Crystal; Space group; Case; Method; Remark; Result
phosphosilicate glass with one P to eight Si (modelled as Si32P4O74); -; reaction P-O + H2 → P-H + H-O of one molecule with one P-O bond, at one 1.59 Å bond picked as typical, with the attacked P bonded to 4 O, and the leaving O to 2 P at an angle of 133° to the bond, in the product; r2SCAN+rVV10; the glass is a bond-switching model; "d(P–O) between the attacked and leaving atoms 3.02 angstrom; d(P–H) between the attacked atom and the attacking atom from the molecule 1.39 angstrom; interatomic distance between the reacting molecule's attacking H and the migrating H 2.45 angstrom; r(leaving O···transferred H) 1.02 angstrom"
RhSi; Pnma, no. 62; after r2SCAN structural relaxation, unit cell with b < a < c; LAK; -; "ρ₀λ product along a (constant mean free path approximation) 111 ×10⁻¹⁶ Ω m²; (ρ₀λ)_b, constant mean free path 16.7 ×10⁻¹⁶ Ω m²; c-axis ρ₀λ figure of merit in the constant-mean-free-path approximation 30.4 ×10⁻¹⁶ Ω m²; ρλ product (constant mean free path, from the direction-averaged conductivity) 29.5 ×10⁻¹⁶ Ω m²"
diamond cubic Si; Fd-3m, no. 227; substitutional As atom neighboring a substitutional Pt atom, charge -1, spin 1, about C3v symmetry, nucleus: As with 3 Si at 2.37 Å and 1 Pt at 2.42 Å, part of the defect, 2.42 Å from the atom with the most spin; HSE06; "the ground state is unsure; sensitive to the k-mesh"; "eQV_zz/h at the ⁷⁵As nucleus -114 MHz; EFG asymmetry parameter η 0.00; atomic spin population (Voronoi partitioning) 0.030 electrons; l = 0 projected spin population in the atom's PAW sphere -0.004 electrons; integrated p spin density inside the atomic PAW sphere -0.013 electrons; d contribution to the site's PAW-sphere spin magnetisation 0.010 electrons"
regular Si-O bond near the interface of SiO2 on the polar faces of GaN; -; 1.3 Å into the amorphous SiO2 from interface 1, the Ga face, (0001), of GaN against SiO2, total charge 0, reaction: Si-O + H2O → Si-OH + H-O; RPBE; "one path at one site in one model; an end point may not be fully relaxed; more than one step, with one saddle converged; not checked against measurements"; E_a,fwd 2.20 eV
monoclinic HfO2; -; Cr atom occupying a Hf lattice site, charge -1, spin 3/2, about C1 symmetry, nucleus: O with 1 Cr at 1.92 Å and 2 Hf at 2.02 to 2.11 Å, 1.92 Å from the atom with the most spin; HSE06; -; "¹⁷O isotropic hyperfine coupling constant 3.54 MHz; anisotropic ¹⁷O hyperfine coupling constant b (A∥ = a + 2b) 1.83 MHz; ¹⁷O nuclear quadrupole coupling e²Qq/h -2.16 MHz; EFG asymmetry parameter η 0.48; atomic spin population (Voronoi partitioning) 0.025 electrons; l = 0 projected spin population in the atom's PAW sphere -0.001 electrons"
second transition state for Hf–O bond cleavage in Hf(OH)2F-OHf(OH)3 (HfO2 cluster model) by HCl in aqueous solution; -; "3 further explicit waters, etchant at 1 mol/L, its parts already together, a path on which the metal first binds the new group; at this point: Hf-O breaks"; B3LYP-D4/C-PCM; -; "Hf–O(leaving group) distance 3.270 angstrom; magnitude of the imaginary wavenumber 108 cm-1"
the aqueous reaction SiH3F + H2O2 → H2O + SiH2F(OH); -; undissociated molecules at 1 mol/L in pure water, no explicit solvent; DLPNO-CCSD(T)/CBS//B3LYP-D4 plus ωB97M-V/SMD solvation; checked against only a few measurements; G(products) − G(reactants) at 25 °C -455.1 kJ/mol
the reaction CHC* → CH* + C* on Si-terminated hexagonal MoSi2(10-11); -; -; harmonic transition-state theory on r2SCAN+rVV10//rev-vdW-DF2; the same calculation in rev-vdW-DF2 missed its lab check on barriers; "log10(k_1/s⁻¹), forward step, T = 200 °C -8.9; log10(k_1/s⁻¹), forward step, T = 300 °C -5.0; log10(k_1/s⁻¹), forward step, T = 400 °C -2.2; common logarithm of the rate constant of the back reaction in s⁻¹ per site, at 300 °C and unit coverages -4.5"
beta-Si3N4; -; Ge atom occupying a Si lattice site neighboring H at an interstitial site, charge 0, spin 1/2, about Cs symmetry, nucleus: Ge with 3 N at 1.85 to 1.88 Å, part of the defect and with the most spin; HSE06; "this charge is never the stable one; the isotropic part lacks core polarization"; "⁷³Ge Fermi contact hyperfine interaction -552 MHz; uniaxial part (A∥ − A_iso)/2 of the Ge-73 hyperfine tensor -21.6 MHz"
amorphous In-Zn oxide (In:Zn = 1:2); -; "In atom (neighbours O at 2.08, 2.09, 2.11, 2.17 and 2.20 Å; nearest metal Zn at 3.05 Å; 4.82 Å from the defect) at an O vacancy (charge +1; the missing O was bonded to 2 In and 2 Zn; nearest metals In at 2.0 Å, Zn at 2.3 Å, Zn at 2.5 Å, In at 2.7 Å and Zn at 3.2 Å)"; LAK on r2SCAN geometries; "not checked against measurements; a learned potential made the glass; it may ionize in a larger cell; the isotropic part lacks core polarization; this form is never the stable one in HSE06"; "A_iso(¹¹⁵In) 38.2 MHz; ¹¹⁵In hyperfine coupling tensor principal component (smallest in magnitude) 36.9 MHz; middle eigenvalue of the In-115 hyperfine matrix (ordered by magnitude) 37.1 MHz; A_max(¹¹⁵In) (hyperfine principal value of largest magnitude) 40.6 MHz"
gaseous TeO2F2; -; name: difluorodioxotellurium; r2SCAN-D4//ωB97X-D3(BJ); this method's mean absolute error is over its lab check's limit; adiabatic electron affinity (EA_a) 3.43 eV
a 4-atom Cu cluster on TiN(111), with a full layer of O in the places of the next N, and H on one O in three; -; lowest form found, unreacted with the surface; PBEsol; "the same calculation in r2SCAN+rVV10 missed its lab check; the intact adatom is only metastable; an idealized termination"; "cluster binding energy per atom vs. separated adatoms on the surface (positive = bound) 1.08 eV; reaction energy for cluster(N) → cluster(N−1) + isolated adatom, all adsorbed 1.21 eV"
gas-phase reaction NbCl4(NEtMe) → NbCl4 + NEtMe; -; -; PBE0-D3(BJ); not checked against measurements; "ΔH_diss(298 K) of the bond 235.3 kJ/mol; ΔS(298 K, 1 bar) for the reaction 192 J/(mol K)"
electron-induced heterolytic dissociation FeI(CO)2 → FeI(CO)⁻ + CO⁺ in the gas phase; -; -; r2SCAN-D4//ωB97X-D3(BJ); not checked against measurements; thermodynamic threshold (T = 0 K) 13.40 eV
zincite (ZnO); -; Al atom occupying a Zn lattice site, charge state +1, free-carrier scattering neglected, defect concentration 1 × 10²⁰ cm⁻³; HSE06 (partly with r2SCAN force constants) + T-matrix and Boltzmann transport; "the same calculation in r2SCAN missed its lab check on dopants that give free carriers; the defect's scattering is probably a little low; the longest shear waves are probably too slow"; "mean phonon-defect scattering rate at 0.5 THz (force-constant perturbation only) 0.013 ns⁻¹; mean phonon-defect scattering rate at 1 THz (force-constant perturbation only) 0.17 ns⁻¹"
baddeleyite (ZrO2); -; C atom occupying an O lattice site neighboring a C atom occupying an O lattice site, ground-state configuration in each charge state; HSE06; "the supercell may bias an open shell's anisotropy; not checked against measurements"; "(+2/+1) charge transition level above the VBM at -1.5% hydrostatic volume change 3.520 eV; thermodynamic transition level ε(+2/+1) relative to the valence band maximum under -2% biaxial strain in the (001) plane 3.574 eV; thermodynamic transition level ε(+2/+1) relative to the valence band maximum under +2% biaxial strain in the (001) plane 3.577 eV; Fermi level above E_V at which the stable charge state changes between +2 and +1, at -1% strain under uniaxial stress along [100] 3.566 eV; Fermi level above E_V at which the stable charge state changes between +2 and +1, at +1% strain under uniaxial stress along [100] 3.515 eV"
amorphous SiO2 with 4.1 OH/nm²; -; "reaction O-H* + Ru(EtCp)2 → O-Ru(EtCp)* + EtCpH (Ru(EtCp)2 = bis(ethylcyclopentadienyl)ruthenium) at a full inhibitor layer of (dimethylamino)trimethylsilane (bound by SiMe3(NMe2) + H* → SiC3H9* + C2H7N; 2.8 per nm²), surface cell area 1.45 nm²"; r2SCAN+rVV10; "not checked against measurements; a higher saddle may lie on the way; an unconfirmed saddle; one patch of a glass that a learned potential made; the slab has a lower form"; "TS energy relative to separated reactants 3.48 eV; barrier height measured from the adsorbed state 4.13 eV"
gas-phase dissociative ionization e⁻ + CH2NHMe → NHMe⁺ (rearranged) + CH2 + 2 e⁻; -; parent molecule: methylaminomethyl radical; CCSD(T)//ωB97X-D3(BJ); not checked against measurements; thermodynamic threshold (T = 0 K) 10.14 eV
beta-Ga2O3; C2/m; Zn on Ga's site, tetrahedral Ga site, charge -1, no free-carrier scattering, 1e20 defects/cm³; r2SCAN + T-matrix and Boltzmann transport; "this method missed its lab check on dopants that give free carriers; the longest shear waves are probably too slow"; mean rate of pure mass-difference scattering of phonons by defects at 1 THz 0.00031 ns⁻¹
reaction [Fe(C2H9N2)(OH)(H2O)4]³⁺ + C2H8N2 ⇌ [Fe(C2H8N2)2(H2O)2]³⁺ + 3 H2O in aqueous solution; -; ligand, in any protonation state: ethylenediamine; r2SCAN-D4/SMD//B3LYP-D4 with 12 explicit outer waters; "the same calculation in ωB97M-V/SMD missed its lab check; the method's mean absolute error on like measurements is 1.9 log units; a structure keeps a stray imaginary mode"; log K for binding at 25 °C 7.8
gas-phase reaction Al(N(CH3)2)2(hfac) → AlH(N(CH3)2)(hfac) + CH3NCH2; -; hfac: hexafluoroacetylacetonate; rev-vdW-DF2//PBE0-D3(BJ); not checked against measurements; Δ_rH(298 K) 154.3 kJ/mol
wurtzite CoO(0001) with 5.7 bridging OH per nm² (a model of cobalt's native oxide); -; "reaction [C2H3O2]* + MoO2Cl2 → Cl* + [C2H3O2]MoO2Cl* at a full inhibitor layer of acetic acid (bound by AcOH + OH* → C2H3O2* + H2O; 5.7 per nm²), less one molecule per cell,, 1.40 nm² cell, gas at 10 Pa"; transition-state theory on r2SCAN+rVV10; "not checked against measurements; from a constrained structure, not a true saddle; with estimated vibrations"; "log10(ν / s⁻¹) of the reaction out of the adsorbed state at 400 °C 13.2; common logarithm of the forward reaction rate coefficient (per second, from the adsorbed state) at 400 °C 3.5"
amorphous InGaZnO4; -; "O atom (neighbours In at 2.09 Å (which has 5 O), In at 2.11 Å (6 O), In at 2.12 Å (6 O); 2.71 Å from the defect) at interstitial H (charge -1; as H on metal; nearest metals Zn at 1.7 Å, In at 1.9 Å, Zn at 2.4 Å, In at 3.1 Å and Ga at 3.5 Å)"; r²SCAN; "such values missed their lab check; a learned potential made the glass; usually not the lowest form at this charge"; "¹⁷O quadrupolar coupling constant C_Q 5.59 MHz; EFG asymmetry parameter η 0.68"
an O vacancy in a stack of amorphous HfO2 between W(110) electrodes with 6.2 more O per nm²; -; 1.5 Å from the electrode's outer plane at interface 1, at a site bonded to 1 Hf + 2 W, 8.8×10¹³ per cm²; HSE06; "one site in one model; not checked against measurements"; "formation energy with E_F at the electrode Fermi level, relative to O2 molecules 4.03 eV; energy to transfer this site's O into an inner interstitial site of the electrode (negative if energetically favourable) 4.61 eV; segregation energy of this site's O to the nearer interface (negative = segregation favored) 0.28 eV"